Calculated properties

HSE06 hybrid DFT run on LaNi2P2 (space group I4/mmm), at 5 GPa finished: DOS within ~0.2 eV of EF = 0.266 states/eV per atom
PET-MAD-S 1.6 (machine-learned potential) run on InGa₅AlAs₇ (space group R3m, rhombohedral) finished: C44 = 32.73 GPa, Poisson's ratio νH in the Hill approximation = 0.250, empirically predicted hardness HV = 5.613 GPa, polycrystalline longitudinal sound velocity = 4.680 km s⁻¹, speed of sound (shear waves, polycrystal) = 2.701 km s⁻¹, Debye temperature from elastic wave velocities = 311.1 K